Simulation summary

[PBEsol+D3] RbMgSbBr6 (space group P312), (11-20) surface, 3.5 Å film (remark: doubtful: the cell's symmetry or starting geometry may have kept it from a lower structure): conduction band minimum below the vacuum level = 4.04 eV
[DFT (r2SCAN)] CrIr3 (space group Pm-3m), point defect Fe_Ir, 1 in 24: a = 3.804 Å, mean dopant–neighbour distance over the 12 closest atoms = 2.696 Å, change in average atomic volume = -0.140 %
[DFT (PBEsol)] AgAuCuSn (space group P3m1), (11-20) surface, 6.3 Å film: work function Φ = 4.42 eV
[DFT (PBEsol)] La3Cu8Zn (space group P3m1), neutral La vacancy (next to 12 Cu, 1 La and 3 Zn), 36-atom cell: density of states N(E) averaged over approximately E_F ± 0.4 eV = 0.562 states/eV per atom
[vdW-DF2] MoCoGa (space group I4mm), (110)-oriented surface, 13.7 Å film (remark: doubtful: it includes the strain energy of another functional's geometry): γ_surf = 1.34 J/m2
[DFT (r2SCAN)] Mg4Zn4SeTe7 (space group Pmm2): aggregate shear-wave velocity V_S = 2.003 km/s, Debye temperature (elastic) = 214.3 K
[r²SCAN+D3(BJ)] Hf2Zr2S7Se (space group P3m1), point defect V_S⁰ (site 6 of 7), 48-atom cell: average displacement of first-nearest-neighbor atoms away from the defect site = 0.058 Å, maximum host-atom displacement Δr_max = 0.058 Å
[r²SCAN+rVV10] MnAu5Cu2 (space group Pbam): density of states N(E) averaged over approximately E_F ± 0.4 eV = 0.302 states/eV per atom, near-E_F spin polarization = -12.27 %, largest single-site spin moment (m_max) = 4.295 μB
[DFT (r2SCAN)] Ta2Co3Si (space group P63/mmc), point defect Ga_Si, 1 in 6: density of states N(E) averaged over approximately E_F ± 0.4 eV = 0.944 states/eV per atom
[DFT (r2SCAN)] In6AlSb7 (space group Cm), point defect Pb_In (site 4 of 6), 1 in 18: a = 7.986 Å, lattice parameter b = 4.607 Å, length of lattice vector c = 26.56 Å, mean dopant–neighbour distance over the 4 closest atoms = 2.970 Å, change in average atomic volume = 1.129 %
[DFT (r2SCAN)] WGe2 (space group I4/mmm), point defect Pd_W, 1 in 9: substitution energy E_sub = 0.65 eV
[N12] InAl3As2Sb2 (space group Cm): aggregate shear-wave velocity V_S = 2.618 km/s, Debye temperature (elastic) = 290.4 K
[DFT (r2SCAN)] SrNiCuSi (space group P-6m2), point defect Ni_Cu⁰, 32-atom cell: density of states N(E) averaged over approximately E_F ± 0.4 eV = 0.469 states/eV per atom
[DFT (r2SCAN)] HgTl, (110) surface slab, about 11 Å thick: work function Φ = 3.74 eV
[DFT (r2SCAN)] MnAl12 (space group Im-3), Cd substituting for Al, 1 in 24: substitution energy E_sub = 0.78 eV
[hybrid DFT (HSE06)] YRh2As2 (space group P4/nmm): density of states N(E) averaged over approximately E_F ± 0.2 eV = 0.443 states/eV per atom